DFT results

Crystal & Space group & Case & Theory & Remark & Result \\
\hline
ZnMnPbF6 & P312 & - & BEEF-vdW & - & largest spin moment on one atom 4.580 μB \\
Ca3FeNb2O9 & P-3m1 & - & HSE06 hybrid DFT & - & largest spin moment on one atom 3.642 μB \\
TiIn2RbCl6 & R3 & under biaxial strain of +1.5% in the (0001) plane, other dimensions fixed & HSE06 hybrid DFT & doubtful: the run may have ended in a false, metastable or unconverged electronic or spin state & largest spin moment on one atom 0.928 μB \\
VFe2Ni3O8 & R-3m & - & r2SCAN meta-GGA & - & largest spin moment on one atom 3.920 μB \\
Mn2HfBa3O9 & P-3m1 & applied [0001]–[11-20] shear of +4.5% & r2SCAN meta-GGA & - & largest spin moment on one atom 2.759 μB; energy relative to the unstrained cell 8.927 meV/atom; shear stress 5.034 GPa \\
GdTe2 & P4/nmm & +2% uniaxial strain along [001] & PBEsol+SOC & - & largest spin moment on one atom 6.660 μB; largest orbital moment on one atom, in size 0.202 μB \\
barium vanadium trisulfide & Pm-3m & P = 4 GPa & mBEEF & doubtful & largest spin moment on one atom 1.269 μB \\
Mn2GeCl6 & C2/m & up-up-down-down magnetic structure & rVV10 & - & largest spin moment on one atom 4.340 μB; energy relative to the parallel start -15.29 meV per Mn atom \\
CaSb2RuO6 & R3 & uniaxially strained by -4.5% along [0001], zero transverse strain & HSE06 hybrid DFT & - & largest spin moment on one atom 1.534 μB \\
WTiV2S8 & Pmm2 & - & HISS & - & largest spin moment on one atom 1.242 μB \\
Gd3Zr2AlSn3 & P63/mcm & - & PBE+U & - & largest spin moment on one atom 7.000 μB \\
UCoBa2O6 & Fm-3m & - & r2SCAN meta-GGA & - & largest spin moment on one atom 2.644 μB \\